Calculated properties

Within r2SCAN with independent particles and HSE06's gap, at long wavelengths, Pb(C3H2O2N3)Br·H2O [Pna21, orthorhombic] is found to have a zero-frequency birefringence at the independent-particle level of 0.101 and a long-wavelength refractive index (IPA) of 1.80.
Within r2SCAN+U with independent particles and r2SCAN+U's gap, at long wavelengths, stoiberite (Cu5V2O10) is found to have a zero-frequency birefringence at the independent-particle level of 0.140 and a long-wavelength refractive index (IPA) of 2.38.